{"compound": "Kr", "space_group": "P63/mmc", "system": "at 2 GPa", "method": "LDA", "remark": "without LO-TO splitting", "maximum zone-center phonon frequency (no LO-TO splitting) [cm^-1]": 102}